According to LAK on r2SCAN geometries, a Ga atom (bonded to 4 O; 3.71 Å from the defect) at an O vacancy holding one H (charge +1; as H on metal; the missing O was bonded to 1 In, 1 Ga and 1 Zn; nearest metals Ga at 1.9 Å, Zn at 1.9 Å, In at 2.2 Å, Ga at 3.5 Å and Ga at 3.5 Å) in a-InGaZnO4 (cooling rate 3 K/ps) (remark: such values missed their lab check; a learned potential made the glass) has a quadrupole coupling C_Q of ⁷¹Ga of -24.9 MHz.
According to r2SCAN+rVV10, OH adsorbed on bare tetragonal SrTiO3(001) with SrO termination (molecularly adsorbed at 0.83 per nm²) (remark: the real surface's reconstruction is left out) has a deformation energy of the surface of 0.71 eV, a deformation energy of the adsorbate of 0.01 eV, an interaction energy of the deformed adsorbate and surface of -2.55 eV, a nonlocal dispersion term of the adsorption energy of -0.07 eV, a zero-point energy change on adsorption of 0.11 eV and a highest harmonic wavenumber of the adsorbate of 3835 cm-1.
According to PBEsol, randomly distributed substitutional Pd on Al sites in Al (Fm-3m) (defect-to-lattice-site ratio 2.9:100) has a density of 3.03 g/cm³ and a volume change from the perfect crystal with as many sites (uncertain by 0.5 points or more) of -1.0 %.
At the r2SCAN+rVV10 level, SiH2I2 adsorbed on bare MgO(100) (coverage 0.71 per nm², intact) shows a net Bader charge on the adsorbate of -0.07 e and a vacuum level shift on adsorption of 1.12 eV.
According to PBEsol on r2SCAN geometries, Na on Ta's site in TaN (P-62m) (the lowest of the inequivalent sites) (remark: not checked against measurements; may not be converged with the cell's size) has a solution energy (against bulk Na and bulk Ta) of 2.25 eV.
According to harmonic transition-state theory on rev-vdW-DF2, the reaction (CH3)2NNH2* → CH3N(CH2)NH2* + H* on Mo(110) precovered with 2.7 CH2CHCH2 per nm² (1.12 nm² cell) (remark: this method missed its lab check on clean surfaces' barriers; any barrier to entering the layer is left out; may be too fast, as any rise to the separated fragments isn't counted) has a log10 of the reaction probability per collision from the gas (300 °C, if the layer doesn't block it) of -0.2.
At the RPBE on rescaled r2SCAN geometries level, interstitial Cl in TiC (Fm-3m) (most stable site, Cl taken from HCl with release of H2) (remark: not checked against measurements; the lowest interstitial has a host atom off its site, which may take a high barrier to reach) shows a solution energy (without zero-point energy) of 4.80 eV and a solution energy (with zero-point energy from r2SCAN) of 4.82 eV.
According to RPBE on r2SCAN geometries, Ag migration by the vacancy mechanism in Ti2AlN (P63/mmc) (on Al's site, paired with a vacancy of Al) (remark: the same calculation in r2SCAN missed its lab check) has an activation energy of diffusion at a fixed vacancy concentration of 0.73 eV.
At the RPBE on r2SCAN geometries level, Ti diffusing by the vacancy mechanism in ScAl (Pm-3m) (substitutional on the Sc site, paired with V_Sc) (remark: not checked against measurements; the whole cell distorts, so it may depend on the cell's size; activation energies built on it missed their lab check) shows a migration barrier (in all three dimensions) of 1.53 eV and a top of the highest hop in which the guest moves (above the lowest guest-vacancy pair) of 1.53 eV.
According to r2SCAN, ZrPtGa (P-62m) (remark: not checked against measurements; the lattice has imaginary phonons at 295 K in one or more functionals) has a share of the Fermi surface area (open sheets) of 100 %.
At the r2SCAN+rVV10 level, vacant O site near the junction of SiO2 with the (110) surface of Si (0.7 Å into the amorphous SiO2 from interface 1, total charge 0, reaction: Si-Si + H2 → Si-H + H-Si) (remark: one path at one site in one model; may include a change elsewhere in the stack; not checked against measurements) shows a forward barrier of 1.55 eV, a reverse barrier of 2.33 eV and a reaction energy (final less initial state) of -0.78 eV.
At the DD-RSH-CAM level, B incorporated on the Se sublattice (B_Se) in ordered Mg0.5Zn0.5Se (P-4m2) (ordered alloy) shows a zero phonon line (hole capture at charge -1) of 2.09 eV, a relaxation energy (hole capture at charge -1) of 0.66 eV, a mean phonon energy (hole capture at charge -1) of 28 meV, a lower bound on the Huang Rhys factor (hole capture at charge -1) of 23.7, a classical barrier to nonradiative capture (hole capture at charge -1) of 0.77 eV and an emission peak if radiative (hole capture at charge -1) of 1.43 eV.
At the r2SCAN level, F_O in amorphous In-Ga-Zn-O (In:Ga:Zn = 1:1:4) (q = +1, fluoride, d(F–Ga) = 1.98 Å, d(F–Zn) = 2.07 Å, 2.44 Å) (remark: a learned potential made the glass) shows a highest harmonic wavenumber of the defect's atoms, with the host held of 341 cm-1 and a Bader charge of that F of -0.79 e.
At the LAK on r2SCAN geometries level, an O atom (bonded to 1 Ga and 2 Zn at 1.82 to 1.91 Å) (the higher in coupling of 2 such) in amorphous Ga-Zn-O with Ga:Zn = 2:1 (no defects, quench #4) (remark: such values missed their lab check; a learned potential made the glass) shows a quadrupole coupling C_Q of ¹⁷O of 5.36 MHz.
According to r2SCAN, the recoil ejection of HfF from the surface of rearranged form of amorphous HfO2 with F, then modified (O replaced by 2 F: 3.3 per nm²) (Hf at z_top − 2.21 Å (z_top = highest atom), HfF kicked as one unit along the outward normal, bonded to the surface via 1 Hf-O and 5 Hf-F, A = 1.19 nm², T = 0 K) (remark: a learned potential made the glass) has a length of its Hf-O bond to the surface (before the kick) of 2.10 Å, a mean length of its Hf-F bonds to the surface (before the kick) of 2.13 Å, a Hf-F bond length within the group (before the kick) of 1.88 Å, a total Bader charge of the group (before the kick) of 2.15 e, a Bader charge of the kicked Hf (before the kick) of 2.80 e and a mean Bader charge of the F bonded to it (before the kick) of -0.74 e.
According to G0W0@ωB97X-D3(BJ)//ωB97X-D3(BJ), gaseous SnMe3Ph (name: trimethyl(phenyl)tin) (remark: not checked against measurements) has a binding energy of occupied level 8 (counted from the highest, with levels of like energy grouped) of 14.1 eV, a binding energy of occupied level 9 (counted from the highest, with levels of like energy grouped) of 14.3 eV, a binding energy of occupied level 10 (counted from the highest, with levels of like energy grouped) of 14.8 eV, a binding energy of occupied level 11 (counted from the highest, with levels of like energy grouped) of 14.9 eV, a binding energy of occupied level 12 (counted from the highest, with levels of like energy grouped) of 15.5 eV and a binding energy of occupied level 13 (counted from the highest, with levels of like energy grouped) of 17.1 eV.